First-principles data

Q: What does RPBE on r2SCAN geometries give for vacancy-assisted Na migration in zirconium carbide (Fm-3m) (at a Zr lattice site with a paired Zr vacancy, rich limits bounded by the pure elements or by spontaneously forming vacancies, no competing compounds included) (remark: the same calculation in r2SCAN missed its lab check; diffusion in real samples may be far faster)?
A: The activation energy of diffusion with equilibrium vacancies (Zr-rich) is 8.91 eV and the activation energy of diffusion with equilibrium vacancies (C-rich) is 8.03 eV.

Task: estimate the optB86b-vdW on r2SCAN geometries result for vacancy-assisted Sb migration in intermetallic RuTi (Pm-3m) (at a Ti lattice site with a paired Ti vacancy, rich limits bounded by the pure elements or by spontaneously forming vacancies, no competing compounds included) (remark: the same calculation in r2SCAN missed its lab check; diffusion in real samples may be far faster).
Answer: activation energy of diffusion with equilibrium vacancies (Ru-rich) 4.36 eV and activation energy of diffusion with equilibrium vacancies (Ti-rich) 5.88 eV

Task: estimate the PBEsol on r2SCAN geometries result for vacancy-assisted Ge migration in tantalum hemicarbide (P-3m1) (at a Ta lattice site with a paired Ta vacancy, rich limits bounded by the pure elements or by spontaneously forming vacancies, no competing compounds included) (remark: the same calculation in r2SCAN missed its lab check; diffusion in real samples may be far faster).
Answer: activation energy of diffusion with equilibrium vacancies (Ta-rich) 8.57 eV and activation energy of diffusion with equilibrium vacancies (C-rich) 7.57 eV

Q: What does RPBE on r2SCAN geometries give for Rh migration by the vacancy mechanism in NbSi2 (P6222) (on Nb's site, paired with a vacancy of Nb, rich limits set by the pure elements or spontaneous vacancies, ignoring other compounds) (remark: the same calculation in r2SCAN missed its lab check; an upper bound; diffusion in real samples may be far faster)?
A: The activation energy of diffusion with equilibrium vacancies (Nb-rich) is 7.93 eV and the activation energy of diffusion with equilibrium vacancies (Si-rich) is 6.36 eV.

Task: estimate the DFT-r2SCAN result for vacancy-assisted Au migration in titanium aluminum carbide Ti2AlC (P63/mmc) (substitutional on the Al site, paired with V_Al) (remark: this method missed its lab check; diffusion in real samples may be far faster).
Answer: activation energy of diffusion with equilibrium vacancies (against bulk Al) 3.77 eV

Q: What does DFT-r2SCAN give for vacancy-assisted Sc migration in niobium nitride (P-6m2) (at a Nb lattice site with a paired Nb vacancy, rich limits bounded by the pure elements or by spontaneously forming vacancies, no competing compounds included) (remark: this method missed its lab check; diffusion in real samples may be far faster)?
A: The activation energy of diffusion with equilibrium vacancies (Nb-rich) is 6.20 eV and the activation energy of diffusion with equilibrium vacancies (N-rich) is 3.54 eV.

Q: What does DFT-r2SCAN give for vacancy-assisted Ni migration in iridium monosilicide (Pnma) (at an Ir lattice site with a paired Ir vacancy, cell axes ordered b < a < c, rich limits bounded by the pure elements or by spontaneously forming vacancies, no competing compounds included) (remark: this method missed its lab check; an upper bound; diffusion in real samples may be far faster)?
A: The activation energy of diffusion with equilibrium vacancies (Ir-rich) is 4.84 eV and the activation energy of diffusion with equilibrium vacancies (Si-rich) is 3.37 eV.

Q: What does PBEsol on r2SCAN geometries give for vacancy-assisted Ti migration in divanadium nitride (P-31m) (at a V lattice site with a paired V vacancy, rich limits bounded by the pure elements or by spontaneously forming vacancies, no competing compounds included) (remark: the same calculation in r2SCAN missed its lab check; a lower path may be missing; diffusion in real samples may be far faster)?
A: The activation energy of diffusion with equilibrium vacancies (V-rich) is 5.65 eV and the activation energy of diffusion with equilibrium vacancies (N-rich) is 3.96 eV.

Task: estimate the optB86b-vdW on r2SCAN geometries result for vacancy-assisted Co migration in hafnium carbide (Fm-3m) (at a Hf lattice site with a paired Hf vacancy, rich limits bounded by the pure elements or by spontaneously forming vacancies, no competing compounds included) (remark: the same calculation in r2SCAN missed its lab check; a lower path may be missing; diffusion in real samples may be far faster).
Answer: activation energy of diffusion with equilibrium vacancies (Hf-rich) 10.89 eV and activation energy of diffusion with equilibrium vacancies (C-rich) 9.47 eV

Q: What does optB86b-vdW on r2SCAN geometries give for vacancy-assisted Y migration in gold (Fm-3m) (substitutional on the Au site, paired with V_Au) (remark: the same calculation in r2SCAN missed its lab check on differences between solutes)?
A: The activation energy of diffusion with equilibrium vacancies is 1.22 eV and the activation energy of diffusion at a fixed vacancy concentration is 0.61 eV.

Task: estimate the RPBE on r2SCAN geometries result for Os migration by the vacancy mechanism in Ir (Fm-3m) (on Ir's site, paired with a vacancy of Ir) (remark: the same calculation in r2SCAN missed its lab check on differences between solutes).
Answer: activation energy of diffusion with equilibrium vacancies 4.48 eV and activation energy of diffusion at a fixed vacancy concentration 3.00 eV

Task: estimate the DFT-r2SCAN result for vacancy-assisted Sn migration in titanium carbide (Fm-3m) (at a C lattice site with a paired C vacancy, rich limits bounded by the pure elements or by spontaneously forming vacancies, no competing compounds included) (remark: this method missed its lab check; diffusion in real samples may be far faster).
Answer: activation energy of diffusion with equilibrium vacancies (Ti-rich) 2.78 eV and activation energy of diffusion with equilibrium vacancies (C-rich) 3.59 eV

Task: estimate the optB86b-vdW on r2SCAN geometries result for vacancy-assisted Hf migration in zirconium nitride (Fm-3m) (at a Zr lattice site with a paired Zr vacancy, rich limits bounded by the pure elements or by spontaneously forming vacancies, no competing compounds included) (remark: the same calculation in r2SCAN missed its lab check; diffusion in real samples may be far faster).
Answer: activation energy of diffusion with equilibrium vacancies (Zr-rich) 7.35 eV and activation energy of diffusion with equilibrium vacancies (N-rich) 4.53 eV

Q: What does PBEsol on r2SCAN geometries give for vacancy-assisted Ca migration in titanium diboride (P6/mmm) (at a Ti lattice site with a paired Ti vacancy, rich limits bounded by the pure elements or by spontaneously forming vacancies, no competing compounds included) (remark: the same calculation in r2SCAN missed its lab check; may not be converged with the cell's size; diffusion in real samples may be far faster)?
A: The activation energy of diffusion with equilibrium vacancies (Ti-rich) is 11.80 eV and the activation energy of diffusion with equilibrium vacancies (B-rich) is 8.41 eV.

Task: estimate the DFT-r2SCAN result for Zr migration by the vacancy mechanism in RuAl (Pm-3m) (starting from Zr on Ru's site and a vacancy of Ru, whose lowest pair has Zr moved to Al's site, rich limits set by the pure elements or spontaneous vacancies, ignoring other compounds) (remark: this method missed its lab check; an upper bound; diffusion in real samples may be far faster).
Answer: activation energy of diffusion with equilibrium vacancies (Ru-rich) 3.88 eV and activation energy of diffusion with equilibrium vacancies (Al-rich) 2.46 eV

Task: estimate the PBEsol on r2SCAN geometries result for Ag migration by the vacancy mechanism in MoP (P-6m2) (on P's site, paired with a vacancy of P, rich limits set by the pure elements or spontaneous vacancies, ignoring other compounds) (remark: the same calculation in r2SCAN missed its lab check; diffusion in real samples may be far faster).
Answer: activation energy of diffusion with equilibrium vacancies (Mo-rich) 3.42 eV and activation energy of diffusion with equilibrium vacancies (P-rich) 4.95 eV

Task: estimate the PBEsol on r2SCAN geometries result for vacancy-assisted Be migration in rhenium (P63/mmc) (substitutional on the Re site, paired with V_Re) (remark: the same calculation in r2SCAN missed its lab check on differences between solutes).
Answer: activation energy of diffusion with equilibrium vacancies 4.88 eV and activation energy of diffusion at a fixed vacancy concentration 1.38 eV

Task: estimate the RPBE on r2SCAN geometries result for Re migration by the vacancy mechanism in Mo3Si (Pm-3n) (on Mo's site, paired with a vacancy of Mo, rich limits set by the pure elements or spontaneous vacancies, ignoring other compounds) (remark: the same calculation in r2SCAN missed its lab check; diffusion in real samples may be far faster).
Answer: activation energy of diffusion with equilibrium vacancies (Mo-rich) 4.69 eV and activation energy of diffusion with equilibrium vacancies (Si-rich) 4.28 eV

Task: estimate the RPBE on r2SCAN geometries result for vacancy-assisted Pt migration in hafnium diboride (P6/mmm) (at a Hf lattice site with a paired Hf vacancy, rich limits bounded by the pure elements or by spontaneously forming vacancies, no competing compounds included) (remark: the same calculation in r2SCAN missed its lab check; may not be converged with the cell's size; an upper bound; diffusion in real samples may be far faster).
Answer: activation energy of diffusion with equilibrium vacancies (Hf-rich) 8.52 eV and activation energy of diffusion with equilibrium vacancies (B-rich) 5.58 eV

Task: estimate the PBEsol on r2SCAN geometries result for vacancy-assisted K migration in palladium silicide (P-62m) (at a Pd lattice site with a paired Pd vacancy, rich limits bounded by the pure elements or by spontaneously forming vacancies, no competing compounds included) (remark: the same calculation in r2SCAN missed its lab check; diffusion in real samples may be far faster).
Answer: activation energy of diffusion with equilibrium vacancies (Pd-rich) 2.56 eV and activation energy of diffusion with equilibrium vacancies (Si-rich) 1.42 eV

Q: What does PBEsol on r2SCAN geometries give for vacancy-assisted Cu migration in intermetallic OsAl (Pm-3m) (at an Os lattice site with a paired Os vacancy, rich limits bounded by the pure elements or by spontaneously forming vacancies, no competing compounds included) (remark: the same calculation in r2SCAN missed its lab check; an upper bound; diffusion in real samples may be far faster)?
A: The activation energy of diffusion with equilibrium vacancies (Os-rich) is 4.29 eV and the activation energy of diffusion with equilibrium vacancies (Al-rich) is 3.59 eV.

Task: estimate the PBEsol on r2SCAN geometries result for vacancy-assisted Sc migration in tantalum nitride (P-62m) (at a Ta lattice site with a paired Ta vacancy, rich limits bounded by the pure elements or by spontaneously forming vacancies, no competing compounds included) (remark: the same calculation in r2SCAN missed its lab check; may not be converged with the cell's size; diffusion in real samples may be far faster).
Answer: activation energy of diffusion with equilibrium vacancies (Ta-rich) 7.25 eV and activation energy of diffusion with equilibrium vacancies (N-rich) 4.56 eV

Q: What does optB86b-vdW on r2SCAN geometries give for Na migration by the vacancy mechanism in RhSi (Pnma) (on Si's site, paired with a vacancy of Si, axes b < a < c, rich limits set by the pure elements or spontaneous vacancies, ignoring other compounds) (remark: the same calculation in r2SCAN missed its lab check; diffusion in real samples may be far faster)?
A: The activation energy of diffusion with equilibrium vacancies (Rh-rich) is 2.14 eV and the activation energy of diffusion with equilibrium vacancies (Si-rich) is 3.70 eV.

Task: estimate the optB86b-vdW on r2SCAN geometries result for vacancy-assisted Mn migration in diniobium nitride (P-31m) (at a Nb lattice site with a paired Nb vacancy, rich limits bounded by the pure elements or by spontaneously forming vacancies, no competing compounds included) (remark: the same calculation in r2SCAN missed its lab check; diffusion in real samples may be far faster).
Answer: activation energy of diffusion with equilibrium vacancies (Nb-rich) 5.43 eV and activation energy of diffusion with equilibrium vacancies (N-rich) 3.85 eV